Simulation summary

According to r²SCAN, Y4Ir7Ga6 (Im-3m) has a maximum zone-center phonon frequency without the nonanalytic correction of 231 cm-1, a minimum optical vibrational frequency of 63 cm-1 and a frequency ω for in-phase motion of yttrium and its periodic copies of 155.5 cm-1.
At the r²SCAN level, C4CaO4 (I4/mcm, tetragonal) shows a maximum zone-center phonon frequency without the nonanalytic correction of 1832 cm-1, a position of the strongest Raman peak between 120 and 400 cm⁻¹ of 204 cm-1, an absolute Raman efficiency of the dominant line in the 120–400 cm⁻¹ window of 216.3 10⁻⁹ per cm and steradian, an integrated intensity of the strongest Raman peak between 120 and 400 cm⁻¹ relative to the whole spectrum of 18 % and a Raman efficiency summed over all non-longitudinal modes between 120 and 400 cm⁻¹ of 400.0 10⁻⁹ per cm and steradian.